Computed values

Crystal & Functional & Remark & Barrier along the proposed path, relative to the gas-phase reactant [eV] \\
\hline
the reaction Al(CH3)2(Cp)* → Al(CH3)2* + (Cp)* on Al-terminated NiAl(100) & optB88-vdW//rev-vdW-DF2 & the same calculation in rev-vdW-DF2 missed its lab check; no saddle was found on the path & -2.60 \\